{"formula": "trigonal PbSrK2Ge2O7", "sg": "No. 143", "xc": "PBEsol", "volume [Å³/atom]": 18.1}
{"formula": "monoclinic Ir3Se2Te4", "sg": "No. 12", "xc": "PBEsol", "volume [Å³/atom]": 22.0}